Computed values

isolated system of one neutral titanium atom and one neutral barium atom, unrestricted formalism, lowest electronic state obtained; scalar-relativistic r2SCAN; expectation value of S² (1.3 Å apart): 6.02; expectation value of S² (1.4 Å apart): 6.01; expectation value of S² (1.5 Å apart): 6.01; expectation value of S² (1.6 Å apart): 6.02; expectation value of S² (1.8 Å apart): 6.04; expectation value of S² (2 Å apart): 6.05
isolated system of one neutral zinc atom and one neutral indium atom, unrestricted formalism, lowest electronic state obtained; scalar-relativistic r2SCAN; expectation value of S² (0.3 Å apart): 0.76; expectation value of S² (0.35 Å apart): 0.75; expectation value of S² (0.4 Å apart): 0.75; expectation value of S² (0.45 Å apart): 0.76; expectation value of S² (0.5 Å apart): 0.76; expectation value of S² (0.6 Å apart): 0.76
isolated system of one neutral beryllium atom and one neutral copper atom, unrestricted formalism, lowest electronic state obtained; scalar-relativistic r2SCAN; expectation value of S² (1.4 Å apart): 0.77; expectation value of S² (1.5 Å apart): 0.77; expectation value of S² (1.6 Å apart): 0.77; expectation value of S² (1.8 Å apart): 0.77
an isolated pair of neutral Y and Sb atoms, lowest electronic state found, spin-unrestricted; scalar-relativistic r2SCAN; expectation value of S² (0.3 Å apart): 2.01; expectation value of S² (0.35 Å apart): 6.01; expectation value of S² (0.4 Å apart): 6.01; expectation value of S² (0.45 Å apart): 1.08; expectation value of S² (0.5 Å apart): 12.02; expectation value of S² (0.6 Å apart): 2.01